First-principles data

- α-NiS, uniaxially strained by +2% along [1-100]: LDA (remark: doubtful) mean Fermi velocity ⟨v_F⟩ 3.550 10⁵ m/s
- beta-Mn2V2O7 [C2/m]: B3LYP net magnetization 0.91 μ_B/atom
- TiCuAl [I4mm, #107]: PET-OMat-S (machine-learned potential) c44 99.92 GPa, ν_VRH 0.289, longitudinal wave velocity of the polycrystalline aggregate 6.212 km s⁻¹, polycrystalline transverse sound velocity 3.386 km s⁻¹, elastic Debye temperature θ_D 460.5 K
- SrPbTi2O6 [Pmm2, #25], at a pressure of 12 GPa: PBE (remark: doubtful) hole conductivity effective mass (directional harmonic mean) 0.869 m_0
- PtCo3Si4 [P4mm, #99]: PBE crystal density 8.192 g/cm^3, avg. NN distance r_NN 2.334 Å, unit cell dimension a 3.148 Å, unit-cell parameter c 9.903 Å, average nearest-neighbor distance at the 10-coordinate Co site 2.549 Å
- Ni4Bi3Sb [P-6m2, #187]: r2SCAN DOS near E_F (about ±0.4 eV) 0.573 states/eV per atom
- α-Ge3N4, +2% strain along the [0001] axis, no transverse cell relaxation: PET-OMat-S+D3(BJ) (machine-learned potential) strain-induced change in total energy 4.765 meV/atom, uniaxial stress (tension positive) 6.085 GPa
- MnZnSe2 [P3m1, #156]: PET-OMat-S (machine-learned potential) formation energy -0.55 eV atom⁻¹
- ZnAl [R-3m, #166]: PBEsol calculated band gap 0.00 eV
- HfZrV2S8 [P2/m, #10], ferromagnetic (001) planes stacked antiferromagnetically: r2SCAN+rVV10 net magnetization 0.00 μ_B/atom
- Li2CuTeS3I [Cm], +1% biaxial strain in the (010) plane: PBE (remark: doubtful) unit-cell parameter c 5.859 Å, strain perpendicular to the (010) plane -0.455 %
- Hg2Zn2S3Se [P3m1, #156]: r2SCAN electron band mass 0.09 m_0